According to HSE06 on r2SCAN geometries, Ge on Ga's site at the perfect basal screw dislocation in GaN in No. 186 (Burgers vector 1/3⟨11-20⟩, line along ⟨11-20⟩, core structure: shuffle set, in the middle of a six-membered ring, one defect per 12.7 Å of line) (remark: the same calculation in r2SCAN missed its lab check in Si) has a binding energy to the dislocation in charge state +1 (positive = attractive) of 0.09 eV.